LDA gives Sn4Co(010) (space group #68) (17.2 Å thick film) a WF of 4.28 eV.
r²SCAN predicts that thallium carbonate (space group #12) has a unit-cell parameter a of 12.55 Å, a lattice parameter b of 5.407 Å and a lattice parameter c of 7.579 Å.
vdW-DF-cx predicts that the neutral S self-interstitial (S_{i}) in W3NbS7Se (space group #156) (36-atom supercell, referenced to the pure elements) (remark: doubtful: it includes the strain energy of another functional's geometry) has a defect formation energy of 1.67 eV.
GGA-PBEsol predicts that a neutral Sb vacancy defect (v_{Sb}) (site 3 of 3) in Al3GaIn2Sb6 (space group #115) (24-atom supercell, referenced to the pure elements) has a defect formation energy of 2.68 eV.
r²SCAN predicts that Al4GaN5(110) (space group #87) (18.3 Å thick film) has a surface energy of 2.32 J/m².
PBEsol+DMFT predicts that Heusler Co2FeGe has a largest long-lived d-shell local moment in the paramagnetic state of 2.539 Bohr magnetons and a largest equal-time local magnetic moment of any d shell of 2.735 Bohr magnetons.
r²SCAN predicts that AuRbCsCl(11-20) (space group #160) (7.2 Å thick film) has an electron affinity χ of 1.51 eV.
TM gives neutral Ni on the Y site (Ni_{Y}) in ZnCuNiY (space group #160) (32-atom supercell, referenced to the pure elements) (remark: doubtful: it includes the strain energy of another functional's geometry) a defect formation energy of 3.31 eV.
MACE-MPA-0 (machine-learned potential) gives a neutral O vacancy defect (v_{O}) in fluorite plutonium dioxide (Pu-rich case, periodic cell with 24 atoms) a defect formation energy of -1.31 eV.
PBE0 gives a neutral F vacancy defect (v_{F}) (next to 1 Al) in AlMgNa2F7 (space group #74) (periodic cell with 44 atoms) a calculated width of the largest electronic gap close to EF of 6.458 eV, a calculated occupied-unoccupied gap of 2.317 eV, a total spin moment ms of the cell of 1 Bohr magnetons and a maximum spin magnetic moment on a single atom of 0.096 Bohr magnetons.
PET-MAD-S 1.6 (machine-learned potential) gives a Na-for-Cu substitution (Na_{Cu}) (site 1 of 2) in famatinite Cu3SbS4 (space group #121) (sublattice concentration 1/12) a ΔE_sub of -1.15 eV.
r2SCAN+SOC predicts that RbWCl6 (space group R-3m) (remark: doubtful: it includes the strain energy of another functional's geometry) has a formation energy of -1.37 eV/atom.
GGA-PBEsol gives CuAgLa(100) (space group #12) (8.1 Å thick film) a WF of 2.70 eV.
WC gives L12 FePd3 (space group Pm-3m) a density of states within about 0.4 eV of the Fermi energy of 0.990 states/eV per atom, a spin polarisation in the vicinity of the Fermi level of -49.93 % and a maximum spin magnetic moment on a single atom of 3.328 Bohr magnetons. In experiments on it, the ordered moment is 2.73 μB (Cu3Au type, for Fe, 300 K, neutron diffraction and magnetization).
PET-OMat-S (machine-learned potential) predicts that TaZrHfTe2Se4 (space group #8) (remark: doubtful: it includes the strain energy of another functional's geometry) has a formation energy of -0.98 eV/atom.
PET-MAD-S 1.6+D3(BJ) (machine-learned potential) predicts that a neutral As vacancy defect (v_{As}) (site 5 of 6) in AlGa6As6Sb (space group #160) (42-atom supercell, referenced to the pure elements) has a defect formation energy of 3.67 eV.
r²SCAN gives Mo4Nb5(100) (space group #139) (14.4 Å thick film) a WF of 3.86 eV.
r2SCAN+D3(BJ)-ATM predicts that Bi4Pt2Rh(001) (space group #12) (18.2 Å thick film) has a WF of 4.26 eV.
HSE predicts that a neutral Hg-on-Te antisite (next to 3 Cd and 1 Hg) in Cd5HgS4Te2 (space group P1) (24-atom cell) has an average nearest-neighbor outward relaxation at the defect site of -0.055 Å and a largest atomic shift in the host crystal of 1.437 Å.
r2SCAN+rVV10 predicts that a neutral Ti vacancy defect (v_{Ti}) in Ti2Sr2O5 (space group #123) (periodic cell with 36 atoms) has a density of states within about 0.4 eV of the Fermi energy of 0.308 states/eV per atom.
r²SCAN predicts that perovskite zinc metagermanate(001) (space group #62) (10.0 Å thick film) has a surface energy of 1.41 J/m².
GGA-PBEsol gives a Co-for-Fe substitution (Co_{Fe}) in FeCsF4 (space group #57) (25% Co substitution) (remark: not the ground state) a unit-cell parameter a of 6.406 Å, a lattice parameter b of 7.802 Å, a lattice parameter c of 7.873 Å, a ⟨dNN⟩ (dopant site, 6-fold coordination) of 1.948 Å and a per-atom volume change ΔV/V0 of -0.840 %.
r²SCAN predicts that a Li-for-Ag substitution (Li_{Ag}) in AgAu2Pd5 (space group #55) (sublattice concentration 1/4) has a density of states within about 0.4 eV of the Fermi energy of 0.978 states/eV per atom.
GGA-PBEsol predicts that Ga3NiRh2 (space group #123) has a formation energy of -0.59 eV/atom.